Within DFT (r2SCAN), Sr2PbF6 (Immm) (300 K) is found to have a lattice thermal conductivity of 2.8 W/(m K), an isotopically pure lattice thermal conductivity of 2.8 W/(m K), a lattice thermal conductivity in 100 nm grains of 2.0 W/(m K), a lattice thermal diffusivity of 1.2 mm²/s, an isochoric heat capacity of 2.30 MJ/(m³ K) and a heat capacity weighted anharmonic linewidth percent of frequency of 4.8.
SbO2 (Pna21) (at 300 K) was studied in DFT (r2SCAN), where its lattice thermal conductivity (a) equals 7.0 W/(m K), its lattice thermal conductivity (b) equals 5.5 W/(m K) and its lattice thermal conductivity (c) equals 4.7 W/(m K).
AgInCr4S8 (F-43m) (at 600 K) was studied in DFT (r2SCAN), where its lattice thermal conductivity equals 4.1 W/(m K), its isotopically pure lattice thermal conductivity equals 4.1 W/(m K), its lattice thermal conductivity in 100 nm grains equals 2.4 W/(m K), its lattice thermal diffusivity equals 1.9 mm²/s, its isochoric heat capacity equals 2.09 MJ/(m³ K) and its heat capacity weighted anharmonic linewidth percent of frequency equals 1.7.
Within DFT (r2SCAN), Ba2Cu(BO3)2 (C2/m) (600 K) is found to have a lattice thermal conductivity (a) of 1.0 W/(m K), a lattice thermal conductivity (b) of 2.5 W/(m K) and a lattice thermal conductivity (c) of 1.4 W/(m K).
Within DFT (r2SCAN), Mg2OSe (Pmmn) (300 K) is found to have a lattice thermal conductivity (a) of 6.5 W/(m K), a lattice thermal conductivity (b) of 11 W/(m K) and a lattice thermal conductivity (c) of 5.6 W/(m K).
Within DFT (r2SCAN), fergusonite lutetium orthoniobate (C2/c) (600 K) is found to have a lattice thermal conductivity of 2.7 W/(m K), an isotopically pure lattice thermal conductivity of 2.7 W/(m K), a lattice thermal conductivity in 100 nm grains of 2.4 W/(m K), a lattice thermal diffusivity of 0.85 mm²/s, an isochoric heat capacity of 3.22 MJ/(m³ K) and a heat capacity weighted anharmonic linewidth percent of frequency of 5.4.
SrIn2SnO6 (R-3) (300 K) was studied in DFT (r2SCAN), where its lattice thermal conductivity (a) equals 11 W/(m K), its lattice thermal conductivity (b) equals 11 W/(m K) and its lattice thermal conductivity (c) equals 4.4 W/(m K).
Within DFT (r2SCAN), MoFeGe (F-43m) (300 K) is found to have a lattice thermal conductivity of 34 W/(m K), an isotopically pure lattice thermal conductivity of 39 W/(m K), a lattice thermal conductivity in 100 nm grains of 20 W/(m K), a lattice thermal diffusivity of 13 mm²/s, an isochoric heat capacity of 2.57 MJ/(m³ K) and a heat capacity weighted anharmonic linewidth percent of frequency of 0.45.